- N-doped Pca2₁ Hf0.5Zr0.5O2 with N substituting on 3.12% of the anion sublattice and compensating O vacancies on 1.56% of O sites, (111) film at +2% biaxial strain, one quasi-random Hf16Zr16O61N2 cell, single domain, axis 1 the long one and 3 along the polarization as counted from fluorite: DFT (r2SCAN) (remark: not checked against measurements) elastic stiffness C11 280 GPa, elastic stiffness C22 370 GPa, elastic stiffness C33 380 GPa, elastic stiffness C23 113 GPa, elastic stiffness C13 72 GPa, elastic stiffness C12 95 GPa
- zinc-doped wurtzite BeO (25% of cation sites), stress-free, one quasi-random Be36Zn12O48 cell, single domain: DFT-LDA (remark: not checked against measurements) elastic stiffness C11 361 GPa, elastic stiffness C12 139 GPa, elastic stiffness C13 117 GPa, elastic stiffness C33 392 GPa, elastic stiffness C44 100 GPa
- La,H-codoped polar orthorhombic Hf0.5Zr0.5O2 (Pca2₁) with La on 6.25% of cation sites and H on 3.12% of anion sites, stress-free, one quasi-random Hf15Zr15La2O62H2 cell, single domain, axis 1 the long one and 3 along the polarization as counted from fluorite: hybrid DFT (HSE06) (remark: not checked against measurements) elastic stiffness C11 333 GPa, elastic stiffness C22 384 GPa, elastic stiffness C33 378 GPa, elastic stiffness C23 128 GPa, elastic stiffness C13 97 GPa, elastic stiffness C12 130 GPa
- wurtzite ZnO with Sc on 8.33% of the cation sites and compensating vacancies on 4.17% of the cation sites, stress-free, one quasi-random Zn42Sc4O48 cell, single domain: DFT-LDA (remark: not checked against measurements) elastic stiffness C11 194 GPa, elastic stiffness C12 124 GPa, elastic stiffness C13 105 GPa, elastic stiffness C33 171 GPa, elastic stiffness C44 37 GPa
- polar orthorhombic (Pca21) ZrO2 with Eu on 6.25% of the cation sites and compensating vacancies on 1.56% of the O sites, stress-free, one quasi-random Zr30Eu2O63 cell, single domain, axis 1 the long one and 3 along the polarization as counted from fluorite: r2SCAN+rVV10 (remark: not checked against measurements) elastic stiffness C11 350 GPa, elastic stiffness C22 378 GPa, elastic stiffness C33 382 GPa, elastic stiffness C23 133 GPa, elastic stiffness C13 117 GPa, elastic stiffness C12 147 GPa